According to MACE-MPA-0 (machine-learned potential), rhombohedral FeCr3Si4 (R3) has an elastic tensor component C44 of 108.9 GPa.
According to GGA-PBEsol, beta-NaS (+1% biaxial strain in the (0001) plane, other dimensions held) has a frequency of the lowest Γ-point optical mode (negative values denote imaginary frequencies) of 65.47 cm⁻¹.
At the GGA-PBEsol level, ZnAl2S4 (Fd-3m) shows an electron effective mass of 0.42 mₑ.
At the GGA-PBEsol level, monoclinic Ta2ZrCaO8 (C2) (-1.5% biaxial strain in the (100) plane) shows a strain energy per atom of 6.207 meV atom⁻¹ and a mean in-plane stress σ∥ (positive = tensile) of -5.523 GPa.
At the GGA-PBEsol level, orthorhombic In3P2Sb (Imm2) shows a formation energy of -0.14 eV/atom.
According to vdW-DF-C09, orthorhombic WTiO5 (Amm2) (-1.2% biaxial strain in the (001) plane) has a strain energy per atom of 6.561 meV atom⁻¹ and a mean in-plane stress σ∥ (positive = tensile) of -6.819 GPa.
According to r²SCAN, cubic CoTiBi2O6 (Fm-3m) has a computed energy band gap of 0.00 eV.
At the GGA-PBE level, rhombohedral NiO (R-3m) shows a lattice parameter a of 2.972 Å, a length of lattice vector c of 7.217 Å, a mass density of 6.740 g/cc, an average nearest-neighbor distance of 2.095 Å, a minimum first-shell coordination distance d_min of O of 2.095 Å and a distance from O to its farthest first-shell neighbor of 2.095 Å. As measured, it has a = 4.18 Å (NaCl type, rhombohedrally distorted) and a density of 6.79 g/cm³ (trigonal, 296 K, X-ray density).